PBE predicts that YF₅ in Cmmm, #65 has a density of 3.49 g/cm³, an E_hull (compound itself excluded from the hull) of 37 meV/atom and a cohesive energy per atom of 4.37 eV/atom.
r2SCAN gives TlCu2S2 in I4/mmm a density of 6.82 g/cm³, an E_hull (compound itself excluded from the hull) of -10 meV/atom, a cohesive energy per atom of 3.50 eV/atom and a DOS at the Fermi level of 0.51 per eV per atom.
r2SCAN gives CaNiAs in P63/mmc a density of 4.98 g/cm³, an E_hull (compound itself excluded from the hull) of -17 meV/atom, a cohesive energy per atom of 4.11 eV/atom and a DOS at the Fermi level of 0.63 per eV per atom.
Measurements on K2SO4 (Pnma) find a density of 2.66 g/cm³ (arcanite). r2SCAN+rVV10 predicts that K2SO4 in Pnma has a density of 2.77 g/cm³, an E_hull (compound itself excluded from the hull) of -211 meV/atom and a cohesive energy per atom of 4.43 eV/atom.
r2SCAN gives KCuThSe₃ in P2₁/m, #11 a density of 5.43 g/cm³ and a cohesive energy per atom of 4.55 eV/atom.
r2SCAN gives SrPt₃B₂ in P6/mmm, #191 a density of 13.27 g/cm³, a cohesive energy per atom of 5.75 eV/atom and a DOS at the Fermi level of 0.27 per eV per atom.
Experiment gives Ag2SrSiS4 (I-42m) a density of 4.379 g/cm³ (tetragonal, X-ray density). r2SCAN+rVV10 gives Ag₂SrSiS₄ in I-42m, #121 a density of 4.43 g/cm³, an E_hull (compound itself excluded from the hull) of -12 meV/atom and a cohesive energy per atom of 4.20 eV/atom.
When Fe(OH)3 (monoclinic) is measured, the density is 3.12 g/cm³ (298 K). When Fe(OH)3 (phase not stated) is measured, the cohesive energy is 2639.8 kJ/mol (standard enthalpy of atomisation at 298 K). r2SCAN+rVV10 gives Fe(OH)3 in R-3 a density of 3.33 g/cm³, an E_hull (compound itself excluded from the hull) of 8 meV/atom and a cohesive energy per atom of 4.22 eV/atom.
r2SCAN predicts that TlAgF₃ in I4/mcm, #140 has a density of 7.44 g/cm³, an E_hull (compound itself excluded from the hull) of 81 meV/atom, a cohesive energy per atom of 3.12 eV/atom and a DOS at the Fermi level of 0.23 per eV per atom.
r2SCAN+D4 predicts that LiAlAsCl7 in P63mc has a density of 1.87 g/cm³.
PBE predicts that Mn₂SbO₆ in P4₂/mnm, #136 has a density of 5.65 g/cm³, an E_hull (compound itself excluded from the hull) of 16 meV/atom, a cohesive energy per atom of 4.79 eV/atom and a DOS at the Fermi level of 0.23 per eV per atom.
PBE gives SrCo₃Ru₃As₄ in P-6m2, #187 a density of 8.83 g/cm³, an E_hull (compound itself excluded from the hull) of 64 meV/atom, a cohesive energy per atom of 4.78 eV/atom and a DOS at the Fermi level of 0.67 per eV per atom.
r2SCAN predicts that K₂NaSbS₃ in Cmc2₁, #36 has a density of 2.51 g/cm³, an E_hull (compound itself excluded from the hull) of 47 meV/atom and a cohesive energy per atom of 3.11 eV/atom.
r2SCAN predicts that InAlTe3 in Cm has a density of 4.36 g/cm³ and a cohesive energy per atom of 3.05 eV/atom.
Experiment gives Ni(OH)2 (P-3m1) a density of 3.95 g/cm³ (theophrastite, calculated from X-ray cell). r2SCAN+rVV10 gives theophrastite (nickel hydroxide) a density of 4.11 g/cm³, an E_hull (compound itself excluded from the hull) of 7 meV/atom and a cohesive energy per atom of 4.18 eV/atom.
r2SCAN gives La₅Pd₂Pb in I4/mcm, #140 a density of 7.64 g/cm³, an E_hull (compound itself excluded from the hull) of 20 meV/atom and a cohesive energy per atom of 4.50 eV/atom.